Computed values

formula; symmetry; case; functional; remark; result
Ag2F6RbRh; R-3; +1.6% biaxial strain in the (11-20) plane; WC; -; "elastic strain energy 1.170 meV/atom; mean biaxial stress (tension positive) 0.671 GPa"
Hf6MoSi4V; C2/m; -; DFT (r2SCAN); doubtful: the average over energy may be far from the value at the Fermi level itself, and can even change the other way; mean density of states in a window of roughly ±0.4 eV centred on E_F 0.608 states/eV per atom
Pt6TaV; Cmmm; +0.8% biaxial strain in the (001) plane; PBEsol+SOC; -; net magnetic moment μ 0.09 Bohr magnetons per atom
Ca2CuIrN2; Pmmm; -; MACE-MPA-0 (machine-learned potential); -; "G_H 40.71 GPa; aggregate Young's modulus Y (VRH) 104.1 GPa; ν (Hill average) 0.279; aggregate compressional wave velocity V_P 4.609 km/s; polycrystalline transverse sound velocity 2.553 km/s; θ_D from the mean sound velocity 335.1 K"
CsCu4P3; R-3m; -; hybrid DFT (HSE06); -; mean density of states in a window of roughly ±0.2 eV centred on E_F 0.382 states/eV per atom
LuO4Sb; P21/c; -; B1WC; -; computed smallest direct gap 3.607 eV
PtAlSn; F-43m; -; DFT (PBEsol); -; bulk modulus B_0 126 GPa
SSe2Sn4Te; Cmmm; -; SevenNet-0 (machine-learned potential); without LO-TO splitting; highest Γ-point phonon frequency 154 1/cm